Computed values

Calculations on garnet-type La₃Sc₂Ga₃O₁₂ with r2SCANh yield a calculated smallest direct band-gap energy E_g,dir of 4.81 eV, a density ρ of 5.70 g cm⁻³ and a decomposition energy ΔE_d (compound minus competing phases) of -35 meV per atom.
With DFT-HSE06, we obtain for Zn₂Be₁₁S₁₂ (C2) a calculated smallest direct band-gap energy E_g,dir of 2.34 eV.